According to rev-vdW-DF2//r2SCAN+rVV10, the reaction PH3(g) → PH2* + H* (dissociative adsorption) at two atoms of one trimer (bare As and bare As) on GaAs(111)B-2×2 free of foreign adsorbates (1.66 nm² supercell) (remark: r2SCAN+rVV10 missed its lab check on barriers) has an activation energy from the adsorbed state of 1.47 eV, an energy of the transition state above the separated reactants of 1.24 eV, a ΔE‡_rev of 1.22 eV and an overall reaction barrier, maximum energy rise from any state to a subsequent state of 1.47 eV.
According to r2SCAN+rVV10, one CO2 molecule in carbon-doped oxide (SiCOH) with two CH3 for every three Si (amorphous Si₂₇C₁₈O₄₅H₅₄ model) (solute at rest in its lowest-energy site in one amorphous cell, centred 2.6 Å from the nearest atom of the solute-free host, minimum solute–host separation r(O–H) = 2.51 Å) (remark: the glass is a bond-switching model) has a net charge of the molecule from Bader analysis of -0.03 e, a r_max (longest bond in the molecule) of 1.169 Å, a largest shift in position of a host atom of 0.63 Å and a strain energy E_strain of the host glass of 0.06 eV.